Computed values

PET-OMat-S (machine-learned potential) gives a Cd substitutional on Ga (Cd_Ga) (next to 8 Ir and 4 V) in VIr4Ga3 (C2/m) (on 1 of 12 sublattice sites) a substitution energy E_sub of 1.46 eV.

PBEsol predicts that rock-salt GaTe (Fm-3m) has a unit cell dimension a of 5.806 Å.

HSE06 predicts that Zr substituting for Ti in Hf3TiC4 (C2/m) (1 in 6) (remark: doubtful: it includes the strain energy of another functional's geometry) has a substitution energy E_sub of -0.05 eV.

HSE06 predicts that the (110) facet of baddeleyite (ZrO2) (3.6 Å thick) has a mean nearest-neighbor separation of 1.978 Å, a distance between the top and bottom atomic planes of the slab of 2.080 Å and a shortest nearest-neighbor distance of 1.900 Å.

rev-vdW-DF2 gives a neutral Pd vacancy (VPd) (site 1 of 4) in Pd9AuSn2 (P4/mmm) (24-atom supercell, referenced to the pure elements) (remark: doubtful: it includes the strain energy of another functional's geometry) a formation energy of 1.21 eV.

vdW-DF-cx gives NbVAu (Cmmm) (remark: doubtful: it includes the strain energy of another functional's geometry) a mixing energy relative to Nb2Au and V2Au in the Fmmm structure of 20.67 meV per atom.

mBEEF predicts that a Pb substitutional on Bi (PbBi) (6-fold site) in MnBi2Te4 (P-1) (on 1 of 8 sublattice sites) (remark: not the ground state) has a cell spin magnetic moment of 19 Bohr magnetons and a highest spin magnetic moment among all atomic sites of 4.280 Bohr magnetons.

r2SCAN gives the (010) surface of Ga2BP3 (Cm) (10.9 Å film) a mean nearest-neighbor separation of 2.106 Å, a distance between the top and bottom atomic planes of the slab of 9.759 Å and a shortest nearest-neighbor distance of 1.958 Å.

PBEsol gives the (010) facet of Cu3O2F2 (P21/c) (9.0 Å thick) (remark: doubtful: the cell isn't fully relaxed) a net magnetization of 0.14 Bohr magnetons per atom.

SOGGA gives TaMoRuCoRh4 (Amm2) a density of states within about 0.4 eV of the Fermi energy of 0.728 states/eV per atom and a mixing energy relative to TaMoRuCo5 and TaMoRuRh5 in the Amm2 structure of 17.83 meV per atom.

r2SCAN gives the (110) surface of RhCo4Ga5 (P4/mmm) (8.2 Å film) (remark: doubtful) a density of states within about 0.2 eV of the Fermi energy of 0.441 states/eV per atom, a spin polarization around the Fermi energy of -7.82 % and a highest spin magnetic moment among all atomic sites of 1.389 Bohr magnetons.

HISS predicts that the (11-20) facet of Ba4SSe3 (R-3m) (4.6 Å thick) (remark: doubtful: it includes the strain energy of another functional's geometry) has a surface energy per unit area of 0.55 J m⁻².

r2SCAN+D4 gives the (100) facet of LaAgOSe (P4/nmm) (4.1 Å thick) a surface energy per unit area of 0.88 J m⁻².

r2SCAN predicts that the (10-10) surface of ScZn2 (P63/mmc) (9.0 Å film) has a density of states within about 0.2 eV of the Fermi energy of 0.747 states/eV per atom.

LDA predicts that a neutral S vacancy (VS) in HgSnS (P-1) (36-atom supercell, referenced to the pure elements) (remark: doubtful: it includes the strain energy of another functional's geometry) has a formation energy of 1.95 eV.

LDA gives the (110) facet of YSc4 (I4/m) (20.7 Å thick) (remark: doubtful: it includes the strain energy of another functional's geometry) a surface energy per unit area of 1.36 J m⁻².

LDA predicts that Zr substituting for Np in NpNi2 (C2/m) (1 in 12) has a density of states within about 0.4 eV of the Fermi energy of 1.910 states/eV per atom, a spin polarization around the Fermi energy of 1.28 %, a cell spin magnetic moment of 3.566 Bohr magnetons and a highest spin magnetic moment among all atomic sites of 2.875 Bohr magnetons.

PBEsol predicts that the (001) facet of TiPt (Pnma) (5.4 Å thick) has a mean nearest-neighbor separation of 2.530 Å, a distance between the top and bottom atomic planes of the slab of 3.721 Å and a shortest nearest-neighbor distance of 2.499 Å.

r2SCAN+SOC gives a Pt substitutional on Rh (PtRh) in RhZn7 (Fm-3m) (on 1 of 4 sublattice sites) a density of states within about 0.4 eV of the Fermi energy of 0.282 states/eV per atom.

r2SCAN predicts that CsNa2Li3Bi2 (P3m1) has a harmonic mean of the directional hole effective masses of 0.499 m₀, a Voigt–Reuss–Hill shear modulus of 4.41 GPa, an isotropic Young's modulus in the Voigt–Reuss–Hill (VRH) scheme of 11.99 GPa, an elastic stiffness c11 of 33.57 GPa, an elastic stiffness c12 of 14.20 GPa and an elastic stiffness c13 of 1.83 GPa.

r2SCAN+D3(BJ) predicts that LaLuO2Bi2S4 (Imma) has a density ρ of 6.797 g/cc, a mean nearest-neighbor separation of 2.460 Å, a unit cell dimension a of 5.582 Å, a cell parameter along the b axis of 5.590 Å, a cell parameter along the c axis of 27.94 Å and an average distance between Lu and its 4 nearest neighbours of 2.192 Å.

vdW-DF-cx predicts that La4NiPt3Sn2 (Cm) (remark: doubtful: it includes the strain energy of another functional's geometry) has an E_form of -0.92 eV atom⁻¹.

MACE-MPA-0 (machine-learned potential) gives PdAuIn2 (P-3m1) a bulk modulus of 73 GPa.

r2SCAN gives Sc2HfP2 (P4/mbm) a unit cell dimension a of 7.003 Å and a cell parameter along the c axis of 3.636 Å.

r2SCAN+SOC predicts that a neutral Ru vacancy (next to 6 Ru and 8 Ti) in Ti5Ru8Al3 (P2/m) (32-atom cell, from the pure elements) (remark: doubtful: it includes the strain energy of another functional's geometry) has a formation energy of 3.12 eV.

PBEsol predicts that Pb3Se2Te (P-3m1) has a volume per atom of 30.0 A^3/atom.

PBEsol predicts that LaScCu3Ni (P3m1) has a density of states within about 0.4 eV of the Fermi energy of 0.685 states/eV per atom and a mixing energy relative to LaScCu4 and LaScNi4 in the P6/mmm structure of -5.509 meV per atom.

optB86b-vdW predicts that a film with its surfaces parallel to the (001) planes of Pb3S2Br2 (thickness t ≈ 8 Å (ordered-cell indices), I substitution at the outermost Br sites) has an ionization potential of 5.50 eV.

HSE06 predicts that the (10-11) facet of CoAs2O6 (P-31m) (6.1 Å thick) (remark: not the ground state) has a highest spin magnetic moment among all atomic sites of 2.698 Bohr magnetons.

HISS gives Fe substituting for Co (next to 4 Co and 8 Pt) in Co5Pt3Pd2 (P4/mmm) (20% Fe) a density of states within about 0.4 eV of the Fermi energy of 0.359 states/eV per atom, a spin polarization around the Fermi energy of -45.44 %, a cell spin magnetic moment of 13.85 Bohr magnetons and a highest spin magnetic moment among all atomic sites of 3.447 Bohr magnetons.

r2SCAN+D3(BJ) gives the (11-20) facet of Sr2RhGa (R3m) (8.6 Å thick) a work function φ of 2.84 eV.

PBEsol predicts that Y4BiTe3 (Cmmm) has a density of states within about 0.4 eV of the Fermi energy of 0.511 states/eV per atom.